When intermetallic Y$_{2}$AuPd$_{3}$ in P4mm (+1.5% [100] uniaxial strain) is calculated with PBEsol, the volume per atom is 19.0 Å³ per atom. We ran PBEsol on silver copper aluminum sulfide (AgCuAl$_{2}$S$_{4}$) in I$\bar{4}$2m (pressure: 10 GPa) and found that its volume per atom is 17.5 Å³ per atom. We ran SCAN+rVV10 on cadmium tungsten molybdenum nitride (Cd$_{2}$WMoN$_{4}$) in P$\bar{6}$m2 and found that its volume per atom is 11.3 Å³ per atom. When barium indium phosphide (BaInP) in P6$_{3}$/mmc is calculated with PET-OMat-S (machine-learned potential), the volume per atom is 30.7 Å³ per atom. We ran PBEsol on ZrHfCu in P4/nmm and found that its volume per atom is 18.4 Å³ per atom. We ran optB88-vdW on LuZn2SbO6 in R3 and found that its volume per atom is 12.1 Å³ per atom. We ran PBEsol on nickel cobalt ruthenium silicide (Ni$_{2}$Co$_{3}$RuSi$_{4}$) in P2/m and found that its volume per atom is 11.8 Å³ per atom. When Nb$_{3}$ScC$_{2}$P$_{2}$ in P3m1 is calculated with r2SCAN, the volume per atom is 14.0 Å³ per atom. When C$_{6}$H$_{4}$F$_{4}$Br$_{2}$N$_{2}$ in P$\bar{1}$ is calculated with PET-MAD-S 1.6+D3(BJ) (machine-learned potential), the volume per atom is 13.3 Å³ per atom. We ran r2SCAN on intermetallic W$_{2}$Ru$_{3}$Ni in Cm ((100) biaxial strain, ε = -2.4%) and found that its volume per atom is 13.7 Å³ per atom. When In$_{4}$CdP$_{4}$Se in R3m is calculated with PET-MAD-S 1.6 (machine-learned potential), the volume per atom is 26.3 Å³ per atom. We ran TM on intermetallic CaScIrPt in Amm2 and found that its volume per atom is 19.0 Å³ per atom. We ran PBEsol on ZnPb$_{3}$S$_{3}$Se in R3m and found that its volume per atom is 23.6 Å³ per atom. We ran PET-OMAD-S (machine-learned potential) on intermetallic YAu$_{2}$Zn$_{5}$ in Immm and found that its volume per atom is 17.2 Å³ per atom. When molybdenum zirconium titanium oxide (MoZrTi$_{2}$O$_{8}$) in P422 is calculated with CHGNet 0.3.0 (machine-learned potential), the volume per atom is 10.7 Å³ per atom. When intermetallic Ag$_{5}$In$_{2}$ in P$\bar{1}$ is calculated with PBEsol, the volume per atom is 18.0 Å³ per atom. When SrCoPdO6 in P312 is calculated with r2SCAN, the volume per atom is 13.1 Å³ per atom. We ran r2SCAN on RuNi3Al4 in P4/mmm and found that its volume per atom is 12.1 Å³ per atom. We ran SevenNet-0 (machine-learned potential) on lithium yttrium scandium selenide (Li$_{2}$YScSe$_{4}$) in P2/m and found that its volume per atom is 22.2 Å³ per atom. When Ag2HgGeSe2Te2 in Ama2 is calculated with r2SCAN, the volume per atom is 30.0 Å³ per atom. When palladium selenide (Pd$_{2}$Se$_{3}$) in R$\bar{3}$m is calculated with r2SCAN+rVV10, the volume per atom is 19.6 Å³ per atom. We ran GFN1-xTB (tight binding) on Mo$_{2}$NbS$_{3}$Se$_{3}$ in P3m1 (remark: doubtful: it relaxed to a cell whose proportions differ from the given one's by over 8%) and found that its volume per atom is 17.9 Å³ per atom. When SnHf$_{4}$S$_{3}$Se$_{7}$ in P3m1 (+0.8% [1$\bar{1}$00] uniaxial strain) is calculated with r2SCAN+D3(BJ), the volume per atom is 24.5 Å³ per atom. We ran PBEsol on Al$_{2}$Ga$_{2}$N$_{3}$As in Cm and found that its volume per atom is 13.5 Å³ per atom.